{"compound": "cubic Mo3Pd", "space_group": "Pm-3n", "method": "PET-OMat-S (machine-learned potential)", "volume per atom [A^3/atom]": 16}
{"compound": "rhombohedral Ti2W3", "space_group": "R-3m", "system": "+3% biaxial strain in (0001), no Poisson relaxation", "method": "hybrid DFT (HSE06)", "minimum optical phonon frequency ω_min at the Γ point (imaginary modes negative) [cm^-1]": 135.6}
{"compound": "monoclinic Cd3Se3TeZn", "space_group": "Cm", "system": "uniaxial [100] strain of -1.5%", "method": "DFT (r2SCAN)", "minimum optical phonon frequency ω_min at the Γ point (imaginary modes negative) [cm^-1]": 29.43}
{"compound": "cubic GaPd", "space_group": "P2_13", "method": "rSCAN", "remark": "doubtful", "electronic DOS in a window of about ±0.2 eV centered on the Fermi energy [states/eV per atom]": 0.240}
{"compound": "rhombohedral Al4As4CoSe", "space_group": "R3m", "method": "DFT-PBEsol", "volume per atom [A^3/atom]": 22}
{"compound": "HfTi5Mo2Ga4", "space_group": "C2/m", "system": "+1.6% biaxial strain in the (001) plane", "method": "DFT (r2SCAN)", "lattice parameter a [Å]": 8.806, "unit-cell edge length b [Å]": 6.936, "c-axis lattice parameter [Å]": 6.808, "ρ_calc [g/cm³]": 7.496, "average nearest-neighbor distance ⟨d_NN⟩ [Å]": 2.722, "shortest Hf–X distance (X in the first shell) [Å]": 2.734}
{"compound": "CdGa2O4", "space_group": "P-42m", "system": "+2.4% biaxial strain in the (001) plane, other dimensions held", "method": "DFT (r2SCAN)", "average nearest-neighbor distance ⟨d_NN⟩ [Å]": 1.921, "shortest O–X distance (X in the first shell) [Å]": 1.871, "longest center-to-vertex distance in the O coordination polyhedron [Å]": 1.871}
{"compound": "orthorhombic BaCaO4", "space_group": "Cmmm", "method": "DFT-PBEsol", "volume per atom [A^3/atom]": 14}
{"compound": "AlB2-type TiB2", "space_group": "P6/mmm", "system": "+2.4% biaxial strain in the (10-10) plane", "method": "DFT (LDA)", "electronic DOS in a window of about ±0.2 eV centered on the Fermi energy [states/eV per atom]": 0.143}
{"compound": "rhombohedral Cd2SeTe4Zn3", "space_group": "R3m", "method": "DFT (r2SCAN)", "heat of formation [eV/atom]": -0.6}
{"compound": "Zr2NiSi2", "space_group": "P4/mbm", "method": "DFT (r2SCAN)", "phonon resistivity ρ_ph perpendicular to c at room temperature [micro-ohm cm]": 51.95, "phonon-induced electrical resistivity in the c direction at room temperature [micro-ohm cm]": 58.04, "electron-phonon coupling strength λ": 0.308, "electronic MFP λ_e (T = 300 K) [nm]": 5.709}
{"compound": "zincblende GaN", "space_group": "F-43m", "system": "under +3.6% shear between [110] and [001]", "method": "Stillinger-Weber (force field)", "energy difference ΔE with respect to the unstrained lattice [meV per atom]": 5.696, "τ_shear [GPa]": 4.410}
{"compound": "rhombohedral Ge3Sc2SeTe5", "space_group": "R3m", "method": "rVV10", "volume per atom [A^3/atom]": 29}
{"compound": "tetragonal Al5CuW4", "space_group": "P4/mmm", "method": "hybrid DFT (HSE06)", "electronic DOS in a window of about ±0.2 eV centered on the Fermi energy [states/eV per atom]": 0.428}
{"compound": "BaLi2SiTe3Se", "space_group": "Cm", "method": "vdW-DF2", "heat of formation [eV/atom]": -1.0}
{"compound": "orthorhombic Au2Zn", "space_group": "Cmc2_1", "method": "r2SCAN-L", "electronic DOS in a window of about ±0.2 eV centered on the Fermi energy [states/eV per atom]": 0.284}
{"compound": "Sn2GePb2", "space_group": "R-3m", "method": "DFT-PBEsol", "B_0 [GPa]": 39}
{"compound": "orthorhombic Cs2InP", "space_group": "Amm2", "method": "hybrid DFT (HSE06)", "heat of formation [eV/atom]": -0.3}
{"compound": "tetragonal Br5Cs2HfI", "space_group": "I4mm", "system": "+2% [110] uniaxial strain, lateral dimensions fixed", "method": "DFT (r2SCAN)", "energy difference ΔE with respect to the unstrained lattice [meV per atom]": 0.765, "uniaxial stress (+ tensile, − compressive) [GPa]": 0.312}
{"compound": "orthorhombic AgW5", "space_group": "Cmmm", "system": "-1% equibiaxial strain in (001)", "method": "HISS", "volume per atom [A^3/atom]": 16}
{"compound": "hexagonal AsPRb2Zn2", "space_group": "P-6m2", "method": "WC", "heat of formation [eV/atom]": -0.4}
{"compound": "HgMg3S2Se2", "space_group": "Pmm2", "method": "DFT (r2SCAN)", "volume per atom [A^3/atom]": 25}
{"compound": "tetragonal AgBCuGaO4", "space_group": "I-4", "method": "SevenNet-0 (machine-learned potential)", "heat of formation [eV/atom]": -1.3}
{"compound": "PdO2", "space_group": "P63mc", "system": "+1.5% biaxial strain in the (0001) plane", "observed": "unstrained PdO2 (rutile, P42/mnm): density = 7.44 g/cm³ (powder, pycnometric)", "method": "r2SCAN+D3(BJ)", "lattice parameter a [Å]": 3.102, "c-axis lattice parameter [Å]": 8.246, "ρ_calc [g/cm³]": 6.690, "average nearest-neighbor distance ⟨d_NN⟩ [Å]": 2.023, "shortest Pd–X distance (X in the first shell) [Å]": 2.023, "longest center-to-vertex distance in the Pd coordination polyhedron [Å]": 2.023}
{"compound": "trigonal AlAs3GaIn", "space_group": "P3m1", "system": "+3% [0001] uniaxial strain, lateral dimensions fixed", "method": "DFT (r2SCAN)", "average nearest-neighbor distance ⟨d_NN⟩ [Å]": 2.519, "shortest In–X distance (X in the first shell) [Å]": 2.600, "longest center-to-vertex distance in the In coordination polyhedron [Å]": 2.692}
{"compound": "tetragonal Ru3V2", "space_group": "I4/mmm", "method": "DFT-PBEsol", "B_0 [GPa]": 267}
{"compound": "hexagonal AlCa2SiZn2", "space_group": "P-6m2", "method": "DFT-PBEsol", "heat of formation [eV/atom]": -0.3}
{"compound": "monoclinic Br2CdClNa", "space_group": "P2_1/m", "method": "MACE-MPA-0 (machine-learned potential)", "B_0 [GPa]": 14}
{"compound": "Sr2P2O7", "space_group": "C2/m", "system": "+1.12% shear strain between [001] and [010]", "method": "r2SCAN+D4", "energy difference ΔE with respect to the unstrained lattice [meV per atom]": 0.167, "τ_shear [GPa]": 0.327}
{"compound": "cubic La2NiZn", "space_group": "Fm-3m", "system": "fixed Y2NiZn cell", "method": "DFT (r2SCAN)", "total magnetic moment per atom [Bohr magnetons per atom]": 0.0}
{"compound": "tetragonal Ge2Si3Sn", "space_group": "I-4m2", "system": "uniaxial [001] strain of -2.4%", "method": "GFN1-xTB (tight binding)", "volume per atom [A^3/atom]": 24}
{"compound": "monoclinic Ti2W", "space_group": "C2/m", "method": "DFT-PBEsol", "lattice parameter a [Å]": 10.05, "unit-cell edge length b [Å]": 3.144, "c-axis lattice parameter [Å]": 6.527, "ρ_calc [g/cm³]": 9.588, "average nearest-neighbor distance ⟨d_NN⟩ [Å]": 2.675, "angle between the a and c axes of the conventional cell [degrees]": 110.1}